Calculated properties

When BeNa$_{6}$S$_{4}$ (space group P6$_{3}$mc) is calculated with HSE06 hybrid DFT, the calculated least direct gap is 3.47 eV and the calculated band gap with spin-orbit coupling is 3.46 eV.